Simulation summary

gaseous In(C5Me5)Me (name: methyl(pentamethylcyclopentadienyl)indium) was studied in B2GP-PLYP-D3(BJ)//ωB97X-D3(BJ) (remark: not checked against measurements; a structure keeps a stray imaginary mode), where its adiabatic EA with rearrangement of the anion equals 1.65 eV and its VDE of the anion after isomerisation equals 2.32 eV. Within r²SCAN on r²SCAN+rVV10 geometries, fluorinated anatase TiO2(101), with 5.2 terminal F and 5.2 bridging F per nm² is found to have an ε$_{∞}$,zz at the centre of a thin slab (z along the slab normal) of 6.1. An In atom (neighbours O at 2.10, 2.19, 2.21 and 2.24 Å; nearest metal Zn at 3.06 Å; 2.08 Å from the defect) with the most spin in its sphere at an O vacancy (charge +1; the missing O was bonded to 2 In and 1 Ga; nearest metals In at 2.1 Å, Ga at 2.5 Å, In at 2.6 Å, Zn at 3.1 Å and In at 4.0 Å) in amorphous InGaZnO_x (In/Ga/Zn molar ratio 1/1/2) was studied in HSE06 on r²SCAN geometries (remark: a learned potential made the glass; this form is never the stable one in HSE06), where its atomic s spin population ρ$_{s}$ in the PAW sphere equals 0.183 electrons, its p-electron spin moment of the atom within its PAW sphere equals 0.077 electrons and its d-orbital spin population in the atom's PAW sphere equals 0.004 electrons. Within r²SCAN+rVV10, RuCp2 adsorbed on Si(100)-(2×1), with one F on each dimer atom (coverage 0.85 per nm², intact) (remark: the gap nearly closes, so it's sensitive to the cell and method) is found to have an energy cost of deforming the surface to its adsorbed geometry of 0.03 eV, a deformation energy of the adsorbate of 0.00 eV, an interaction energy of the deformed adsorbate and surface of -0.46 eV and a nonlocal correlation contribution to the adsorption energy (dispersion) of -0.39 eV. Within B2GP-PLYP-D3(BJ)//ωB97X-D3(BJ), the gas-phase dissociation MoCl(PMe3)2 → MoCl(PMe3) + PMe3 (remark: not checked against measurements) is found to have a D_0 of 1.19 eV. (10$\bar{1}$6)[1$\bar{2}$10] STGB in hcp Os was studied in PBEsol (remark: not checked against measurements), where its work of separation, W$_{sep}$ equals 5.56 J/m2. the gas-phase dissociative ionization e⁻ + SnMe3(SiH3) → SnMe3 + SiH3⁺ + 2 e⁻ was studied in r²SCAN-D4//ωB97X-D3(BJ) (remark: not checked against measurements), where its minimum energy thermochemically required for the reaction at 0 K equals 11.00 eV. Within transition-state theory on r²SCAN+rVV10, the reaction Si-C + NH3 → Si-NH2 + H-C of one molecule with one Si-C bond in hydrogenated amorphous silicon carbonitride (a-SiCN:H, 21 at.% H, Si$_{46}$N$_{32}$C$_{26}$H$_{28}$ cell) (at one 1.9 Å bond picked as typical, with the attacked Si bonded to 2 N and 2 C, and the leaving C to 2 H and 2 Si at angles of 107°, 110° and 112° to the bond) (remark: not checked against measurements; the glass is a bond-switching model; other bonds change too; this glass's gap and easiest reactions may be those of defects; may be several orders of magnitude too high; the highest of 2 saddles; includes the molecule's move from another atom, where it may react more easily; a higher saddle may lie on the way; no tunnelling or back reaction) is found to have a log10 of the rate constant in s⁻¹ from the pre-reaction complex at 25 °C of 1.2. the breaking of the Si-O bond in a cluster model of SiO$_{2}$, Si(OSiH$_{3}$)F$_{2}$-OSiH$_{3}$, by H$_{3}$PO$_{4}$ with H$_{3}$O⁺ participation in the aqueous phase (3 further explicit waters, etchant at 1 mol/L, its parts already together, associative path) was studied in r²SCAN-D4/SMD//B3LYP-D4 (remark: this method missed its lab check; in ωB97M-V/SMD it lies below a neighboring minimum, so is no barrier from that side), where its free energy of the Si–O bond-forming transition state TS1 relative to the isolated reactants at 25 °C equals 52.8 kJ/mol and its Gibbs free energy change from the isolated reactants to the second transition state (hydrogen transfer) at 25 °C equals 39.4 kJ/mol. the EI fragmentation BCl$_{2}$(NCO) + e⁻ → [NCO]⁺ + BCl$_{2}$ + 2e⁻ (gas phase) was studied in ωB97M-V//ωB97X-D3(BJ) (remark: not checked against measurements), where its minimum energy thermochemically required for the reaction at 0 K equals 17.42 eV. an isolated pair of neutral Kr and I atoms (lowest electronic state found, spin-unrestricted) was studied in scalar-relativistic LDA (remark: unlike r2SCAN's), where its N↑ − N↓ at 0.5 Å separation equals 3. Within CCSD(T)//ωB97X-D3(BJ), the formation of the Ru(CO)$_{3}$⁺/Br⁻ ion pair in electron collisions with free RuBr(CO)$_{3}$ molecules (remark: not checked against measurements) is found to have a minimum energy thermochemically required for the reaction at 0 K of 7.23 eV. An O atom (in CHO2; bonded to C; accepting an H bond from O) of reacted HCOOH (split into CHO2 (on Al) and H (on O)) on bare α-Al2O3(0001) (coverage 0.73 per nm²) was studied in HSE06 ΔSCF on r²SCAN+rVV10 geometries (remark: not checked against measurements; other products may be lower), where its O 1s CLS vs. C-bonded O in gas-phase HCOOH equals -2.09 eV. *SiFI3 → *SiFI2 + *I on the Co/Si-terminated CoSi(100) facet was studied in rev-vdW-DF2 (remark: this method missed its lab check; the barrier may be too low, as DFT didn't follow the whole path), where its activation energy from the adsorbed reactant equals 0.13 eV and its saddle-point energy with respect to the gaseous reactant equals -2.71 eV. diffusion of the Ni self-interstitial along the Σ5 (210)[001] symmetric tilt grain boundary in fluorite NiSi2 was studied in r2SCAN (remark: not checked against measurements; a path might leave an antisite behind), where its migration barrier along [001] equals 1.88 eV, its migration barrier along [1$\bar{2}$0] equals 1.88 eV, its excess migration barrier over bulk for the easiest direction equals 0.19 eV and its migration barrier in the easiest direction minus the bulk's, plus the segregation energy equals -2.31 eV. Within LAK on r²SCAN geometries, an O atom (bonded to 1 In and 3 Zn; 3.82 Å from the defect) at interstitial H (charge -1; as a hydroxyl; nearest metals Zn at 2.5 Å, In at 2.6 Å, In at 2.6 Å, Ga at 2.7 Å and Zn at 2.9 Å) in amorphous In-Ga-Zn oxide (In:Ga:Zn = 5:1:6) (remark: such values missed their lab check; a learned potential made the glass; it may ionize in a larger cell; metals trap two of the electrons, and in HSE06 such forms are almost never as stable as charge +1) is found to have a ¹⁷O quadrupolar coupling constant C_Q of 1.05 MHz. RuO4 adsorbed on a full inhibitor layer of butanal (bound by butanal → C4H7O* + ½ H2; 5.6 per nm²) on clean (100)-oriented TiN surface (1.78 nm² cell) was studied in r²SCAN+rVV10 (remark: the adsorbed precursor is ionized, so this holds only at about one per cell), where its d$_{min}$(O_molecule–H_inhibitor) equals 2.41 Å, its precursor Ru height above the top non-hydrogen atom of the undisturbed layer equals -0.5 Å and its sum of the Bader net atomic charges over the adsorbed molecule equals -0.58 e. Fe incorporated on the Si sublattice (FeSi) in 3C-CSi (charge -1, 5 unpaired electrons, no free-carrier scattering, 1e20 defects/cm³) was studied in PBEsol (partly with r²SCAN force constants) + T-matrix and Boltzmann transport (remark: the same calculation in r2SCAN missed its lab check on dopants that give free carriers; the defect's scattering is probably a little low; leaves out scattering by the defect's spin or reorientation; may not be converged in the phonon mesh), where its lattice contribution to thermal conductivity at 300 K including boundary scattering with L$_{b}$ = 20 nm equals 29.3 W/(m K), its lattice contribution to thermal conductivity at 300 K including boundary scattering with L$_{b}$ = 100 nm equals 64.3 W/(m K) and its lattice contribution to thermal conductivity at 300 K including boundary scattering with L$_{b}$ = 1000 nm equals 117 W/(m K). Nb(CH$_{2}$)(CH$_{3}$)(ads) on NbSi$_{2}$(10$\bar{1}$2) with Si termination was studied in RPBE//rev-vdW-DF2 (remark: the same calculation in rev-vdW-DF2 missed its lab check), where its reaction energy of formation from solid niobium, gaseous CH$_{4}$ and gaseous H$_{2}$ equals 1.35 eV. the isolated neutral Fe–Cs diatomic system (lowest electronic state found, head-on collision, by centre-of-mass energy) was studied in scalar-relativistic Hartree-Fock (remark: not checked against measurements), where its distance of closest approach r$_{0}$ at E = 3000 eV equals 0.449 Å. Within harmonic transition-state theory on r²SCAN+rVV10//rev-vdW-DF2, *BN(CH$_{3}$)$_{2}$ → *N(CH$_{3}$)$_{2}$ + *B over Mo(321) (remark: the same calculation in rev-vdW-DF2 missed its lab check on barriers) is found to have a 200 °C forward rate constant, log10(k/s⁻¹) of 1.2, a 300 °C forward rate constant, log10(k/s⁻¹) of 3.4, a 400 °C forward rate constant, log10(k/s⁻¹) of 4.9 and a log10 of the backward rate constant in site⁻¹ s⁻¹ at 300 °C and unit coverages of 2.8. MoCl5 adsorbed on a full inhibitor layer of 2,2,6,6-tetramethyl-3,5-heptanedione (enol) (bound by Hthd + OH* → C11H19O2* + H2O; 1.4 per nm²) on amorphous SiO$_{2}$ film surface with an areal OH density of 4.1/nm² (1.45 nm² cell, gas at 10 Pa) was studied in transition-state theory on HSE06-D3(BJ)//r²SCAN+rVV10 (remark: not checked against measurements; one patch of a glass that a learned potential made; the reference layer relaxed to a lower form; the slab has a lower form; with estimated vibrations), where its log₁₀ of the equilibrium fractional surface coverage of the undissociated molecule at 400 °C, reactions excluded equals -7.5. ZnO (P63mc) with Ge on 2.78% of the Zn sites (1.2×10²¹ cm⁻³) (periodic array of neutral dopants, at the undoped r2SCAN lattice, no spin-orbit coupling) was studied in r2SCAN (remark: the same calculation in HSE06 missed its lab check), where its computed ΔE$_{g}$ (undoped host, same electron density, jellium background) equals -0.050 eV, its blue shift of the absorption edge of the undoped host at the same electron concentration in jellium equals 1.854 eV, its optical effective mass of the undoped host with the same number of electrons added in a jellium background equals 0.565 m0 and its bare free-carrier plasmon energy of the impurity-free host with the same number of added electrons in jellium equals 2.40 eV. Within RPBE at r²SCAN's lattice, P incorporated on the N sublattice (PN) in beta-N$_{4}$Si$_{3}$ [P6$_{3}$/m, #176] (charge +2, C3 symmetry) is found to have a P–N bond length at the defect of 1.859 Å.